First-principles data

ordered AuInTe0.5Se1.5 (space group P1, no. 1) / HSE / theoretical band gap: 1.73 eV
TaSn3S5Te3 (space group Pm, no. 6) / rVV10 / theoretical band gap: 0.00 eV
HfVI6 (space group P-31m, no. 162) / revPBE0 (remark: not the ground state) / theoretical band gap: 2.60 eV
magnesium sulfate (space group I4_1/amd, no. 141) / r²SCAN / theoretical band gap: 6.81 eV
MgCd2S2Te (space group P3m1, no. 156), under biaxial strain of +3% in the (0001) plane / HSE / theoretical band gap: 1.18 eV
Ti2AgAl3 (space group Cmmm, no. 65) / LDA (VWN) / theoretical band gap: 0.00 eV
ordered In0.75Al0.25Sb0.75As0.25 (space group Pmm2, no. 25) / vdW-DF3-opt1 / theoretical band gap: 0.00 eV
Sc5InN6 (space group P2/m, no. 10) / HSE / theoretical band gap: 1.57 eV